We ran MACE-MPA-0+D3(BJ) (machine-learned potential) on monoclinic ordered WS₁.₂₅Se₀.₇₅ [Cm, no. 8] (Cm order with 40% unlike pairs) and found that its energy measured from that of the Cm ordering with an unlike-pair fraction of 50% is 0.649 meV atom⁻¹.